First-principles data

Compound & Symmetry & System & Functional & Remark & Result \\
\hline
clean m-ZrO$_{2}$(-111) & - & C atom (in C6H18HfN3; bonded to 3 H and N; one of 6 alike) of the adsorbed product of the step Hf(NMe2)4 → Hf(NMe2)3* + NMe2*, coverage 0.75 × 10¹⁴ cm⁻² & r2SCAN ΔSCF on r2SCAN+rVV10 geometries & not checked against measurements; the product may have lower forms & ΔE$_{B}$(C 1s) vs. C bonded to 3 H and 1 N in Hf(NMe2)4(g) -0.20 eV; ΔBE_initial(C 1s) relative to C bound to 3 H and N in gas-phase TDMAHf 0.71 eV; electronic relaxation contribution to the carbon 1s core-electron binding energy shift relative to C bound to 3 H and N in gas-phase Hf[N(CH3)2]4 -0.91 eV \\
pristine Cu(111) & - & C atom (in C3H9GeO3; bonded to 3 H and O; one of 3 alike) of reacted Ge(OMe)4 (split into C3H9GeO3 (on Cu) and CH3O (on Cu)), coverage 1.14 × 10¹⁴ cm⁻² & r2SCAN ΔSCF on r2SCAN+rVV10 geometries & not checked against measurements; other products may be lower; the hole is probably overscreened in this small cell; a charge-transfer final state, so the main line may lie higher & core-level C 1s binding-energy shift (relative to C bonded to 3 H and O in gaseous Ge(OMe)4, after adding the adsorbate-free surface's work function) -0.85 eV; final-state (screening) part of the C 1s shift (relative to C bonded to 3 H and O in gaseous Ge(OMe)4, after adding the adsorbate-free surface's work function) -1.68 eV \\
pristine Ir(111) & - & C atom (bonded to 2 F, and to 2 Ir of the surface) of intact adsorbed CF2, coverage 0.98 × 10¹⁴ cm⁻² & PBEsol ΔSCF on r2SCAN+rVV10 geometries & not checked against measurements & XPS chemical shift of C 1s vs. C bonded to 2 F in CF$_{2}$(g) (adsorbate-free surface work function added) -5.19 eV \\
clean β-Si$_{3}$N$_{4}$(0001) surface & - & C atom (bonded to H and 2 C, and to Si of the surface; one of 2 alike) of intact adsorbed pyridine, coverage 0.67 × 10¹⁴ cm⁻² & HSE06 ΔSCF on r2SCAN+rVV10 geometries & not checked against measurements; the surface is metastable, as it has a lower form & core-level C 1s binding-energy shift (relative to C bonded to H and 2 C in gaseous pyridine, 1.39 and 1.39 Å from its heavy neighbours) -1.11 eV \\
Ru(0001), with a quarter layer of O in hcp hollows (2×2) & - & C atom (in CH3; bonded to 3 H, and to Ru of the surface; one of 2 alike) of reacted InMe3 (split into CH3In (on Ru) and 2 × CH3 (on Ru)), coverage 0.99 per nm² & PBEsol ΔSCF on r2SCAN+rVV10 geometries & not checked against measurements; other products may be lower & ΔBE(C 1s) vs. C bonded to 3 H and In in InMe3(g) (adsorbate-free surface work function added) -1.47 eV \\
α-cristobalite SiO$_{2}$(101) with 4.9 Q³ silanols/nm² & - & C atom (in a molecule with no bond to the surface; bonded to 3 H and C) of intact adsorbed EtCOOH, coverage 0.61 × 10¹⁴ cm⁻² & r2SCAN ΔSCF on r2SCAN+rVV10 geometries & not checked against measurements & core-level C 1s binding-energy shift (relative to C bonded to 3 H and C in gaseous EtCOOH) -0.31 eV; initial-state part of the C 1s shift (relative to C bonded to 3 H and C in gaseous EtCOOH) 0.47 eV; final-state (screening) part of the C 1s shift (relative to C bonded to 3 H and C in gaseous EtCOOH) -0.78 eV \\
bare TiN(100) & - & C atom (bonded to H, C and N; one of 2 alike) of intact adsorbed 1,3-dimethylimidazol-2-ylidene, coverage 0.86 per nm² & RPBE ΔSCF on r2SCAN+rVV10 geometries & not checked against measurements; the hole is probably overscreened in this small cell; a charge-transfer final state, so the main line may lie higher & core-level C 1s binding-energy shift (relative to C bonded to H, C and N in gaseous IMe, after adding the adsorbate-free surface's work function) -1.67 eV \\
pristine W(110) & - & C atom (bonded to 3 H and C; one of 2 alike) of intact adsorbed 3-hexyne, coverage 0.88 × 10¹⁴ cm⁻² & r2SCAN ΔSCF on r2SCAN+rVV10 geometries & not checked against measurements & core-level C 1s binding-energy shift (relative to C bonded to 3 H and C in gaseous hexyne, after adding the adsorbate-free surface's work function) -0.86 eV; initial-state part of the C 1s shift (relative to C bonded to 3 H and C in gaseous hexyne, after adding the adsorbate-free surface's work function) 1.12 eV; final-state (screening) part of the C 1s shift (relative to C bonded to 3 H and C in gaseous hexyne, after adding the adsorbate-free surface's work function) -1.98 eV \\
hydroxylated α-Al$_{2}$O$_{3}$(0001) (15.3 bridging OH/nm²) & - & C atom (bonded to 2 H, and to O of the surface) of intact adsorbed CH2, coverage 0.73 × 10¹⁴ cm⁻² & r2SCAN ΔSCF on r2SCAN+rVV10 geometries & not checked against measurements; at best metastable, as a reacted form is lower & ΔBE(C 1s) vs. gas-phase CH$_{4}$ (reference C bonded to 4 H) -2.37 eV; initial-state term of ΔE$_{B}$(C 1s) relative to C attached to 4 H in CH$_{4}$ gas -0.32 eV; C 1s core-level shift minus its initial-state part, relative to C bonded to 4 H in gas-phase CH$_{4}$ -2.05 eV \\
HfZrO$_{4}$ (HZO) & Pc & C dopant on an O site (C$_{\mathrm{O}}$), polar orthorhombic phase, Hf and Zr in alternate (001) planes, charge +2, on the O site with 2 Hf at 2.12 to 2.24 Å and 2 Zr at 2.15 to 2.26 Å, atom: C with 2 O at 1.48 to 1.50 Å, 1 Hf at 2.18 Å and 2 Zr at 2.22 to 2.81 Å, part of the defect & r2SCAN ΔSCF & such values missed their lab check & ΔE$_{B}$(C 1s) relative to C_O (q = -2) 5.27 eV; initial-state C 1s binding-energy shift with respect to the C_O defect with charge -2 4.71 eV; final-state contribution to the C 1s core-level shift relative to C on the O site in charge state -2 0.56 eV \\
C & Fd-3m & S on C's site, charge 0, atom: C with 3 C at 1.44 to 1.55 Å and 1 S at 1.71 Å, 1.7 Å from the defect & PBEsol ΔSCF on r2SCAN geometries & such values missed their lab check & C 1s core-level binding energy shift from the defect-free crystal -1.34 eV \\
bare Mo(110) & - & C atom (bonded to 3 H and Si; one of 4 alike) of intact adsorbed SiMe3(NHSiMe3), coverage 0.89 per nm² & RPBE ΔSCF on r2SCAN+rVV10 geometries & not checked against measurements; the hole is probably overscreened in this small cell; a charge-transfer final state, so the main line may lie higher & core-level C 1s binding-energy shift (relative to C bonded to 3 H and Si in gaseous SiMe3(NHSiMe3), after adding the adsorbate-free surface's work function) 0.04 eV \\
amorphous HfO$_{2}$ surface with OH at an areal density of 6.7 nm⁻² & - & C atom (bonded to 3 H and N; one of 6 alike) of intact adsorbed ZrCp(NMe2)3, coverage 0.84 × 10¹⁴ cm⁻² & HSE06 ΔSCF on r2SCAN+rVV10 geometries & not checked against measurements; one small patch, and a learned potential made the glass; a bond of the surface opens & C 1s CLS w.r.t. C coordinated to 3 H and 1 N in the free CpZr(NMe2)3 molecule -0.89 eV \\
clean NiSi(010) (Pnma setting, b the shortest axis) & - & C atom (in C3NiO3; bonded to O and Ni, and to Ni of the surface) of reacted Ni(CO)4 (split into C3NiO3 (on Ni and Si) and CO (on Ni)), coverage 0.89 × 10¹⁴ cm⁻² & PBEsol ΔSCF on r2SCAN+rVV10 geometries & not checked against measurements; the thin slab distorts; the surface is metastable, as it has a lower form; other products may be lower & C 1s BE shift (adsorbate-free surface WF added, ref. C bound to O and Ni in Ni(CO)$_{4}$ gas) -3.12 eV \\
bare Si(100), with buckled dimers (p(2×2)) & - & C atom (in C6H16NSi; bonded to 3 H and C; one of 4 alike) of reacted SiH3(NiPr2) (split into C6H16NSi (on Si) and H (on Si)), coverage 0.85 per nm² & r2SCAN ΔSCF on r2SCAN+rVV10 geometries & not checked against measurements; other products may be lower & C 1s CLS vs. the C site with 3 H and one C as bonded neighbors in gas-phase SiH$_{3}$(NiPr$_{2}$) 0.18 eV; C 1s chemical shift in the initial-state approximation, referenced to carbon bonded to 3 H and one C in the free SiH$_{3}$(NiPr$_{2}$) molecule 1.57 eV; core-hole screening contribution to the C 1s binding energy shift with respect to C bound to 3 H and another C in gaseous SiH$_{3}$(NiPr$_{2}$) -1.39 eV \\
pristine RuAl (110) facet & - & C atom (in C11H22HfN3; bonded to 3 H and N; one of 6 alike) of reacted HfCp(NMe2)3 (split into C11H22HfN3 (on Al and Ru) and H (on Ru)), coverage 1.00 × 10¹⁴ cm⁻² & PBEsol ΔSCF on r2SCAN+rVV10 geometries & not checked against measurements; other products may be lower & work-function-corrected C 1s BE shift (adsorbate-free surface Φ added) relative to C coordinated to 3 H and one N in tris(dimethylamino)cyclopentadienylhafnium vapor -0.75 eV \\